Task: estimate the DFT-PBEsol result for Ti$_3$NbC$_4$ (Pm$\bar{3}$m, no. 221) (remark: doubtful).
Answer: energy of mixing from TiC and NbC in the Fm-3m structure -29.22 meV/atom